Calculated properties

According to GGA-PBEsol, Heusler Co2FeSi has a magnetic moment of 1.30 μB per atom. In experiments on Co2FeSi (Fm-3m), the saturation moment per atom is 1.48 μB (full Heusler). According to rev-vdW-DF2, Ag8In3Sn [R3m] (+3% strain along the [0001] axis, no transverse cell relaxation) has a density of states within about 0.4 eV of the Fermi level of 0.364 states/eV per atom. According to r2SCAN+rVV10, ZrTa2SnSe8 [P2/m] has a lattice constant a of 8.931 Å, a lattice constant b of 3.660 Å, a lattice constant c of 9.090 Å, a density of 6.744 g/cm³, a mean distance to the nearest neighbour of 2.609 Å and a β of the conventional cell of 93.95 °. At the HISS level, Zn3NbAu4 [P4/mmm] (remark: without LO-TO splitting) shows a highest zone-center phonon of 192 cm⁻¹.